Q: What does GGA-PBEsol give for InGaAl₂O₆ (space group R3, No. 146) (at a pressure of 2.5 GPa)?
A: The lowest ω_opt(Γ) (< 0 if imaginary) is 160.3 cm-1, the direction-averaged optical dielectric constant is 3.926, the static refractive index n(0) averaged over directions is 1.981 and the refractive index difference ne − no is -0.008.